Simulation summary

When the reaction SiCl2(g) + CH3* → CH2(SiHCl2)* (insertion in a surface bond) at a surface Si atom on otherwise H-saturated 4H-SiC(0001) (H on an adjacent Si, 0.98 nm² surface cell) is calculated with r2SCAN+rVV10, the formed Si-C bond length in the final state (FS) is 1.86 Å and the formed Si-H bond length in the final state (FS) is 1.47 Å.